## C28H24N2O4S4 in P-1, at 1 GPa
r2SCAN+rVV10 results
calculated E$_{g}$^dir: 1.375 eV

## Li8SnPbO8 in Amm2
HSE06 results
calculated E$_{g}$^dir: 3.579 eV
directionally averaged hole effective mass (harmonic mean): 1.593 m_0

## HfTi$_{2}$S$_{2}$Se$_{4}$ in No. 156
HSE06+D3(BJ) results
remark: doubtful
calculated E$_{g}$^dir: 0.628 eV

## Li2Ba2SbBi in P-6m2, +3% shear strain between [0001] and [11-20]
HSE06 results
calculated E$_{g}$^dir: 1.301 eV
directionally averaged hole effective mass (harmonic mean): 0.227 m_0
strain energy E$_{s}$: 2.361 meV/atom
shear stress: 0.768 GPa

## InAlSe$_{2}$ (indium aluminum selenide) in No. 122, pressurized to 1 GPa
PBEsol0 results
calculated E$_{g}$^dir: 2.783 eV

## tungsten(IV) selenide in No. 187, (0001) in-plane biaxial strain of +3%, no out-of-plane cell relaxation
rev-vdW-DF2 results
calculated E$_{g}$^dir: 1.218 eV
experimental value: unstrained WSe2 (2H, P63/mmc): smallest direct gap = 1.73 eV

## BiF$_{4}$ (bismuth fluoride) in No. 1
mTASK results
calculated E$_{g}$^dir: 2.118 eV

## Ti$_{2}$MoS$_{2}$Se$_{4}$ in No. 156
HSEsol results
calculated E$_{g}$^dir: 1.208 eV